When GeSi3O8 in C2, #5 (ε_biax = +0.8% in the (001) plane) is calculated with MACE-MPA-0 (machine-learned potential), the volume is 16.0 Å^3/atom.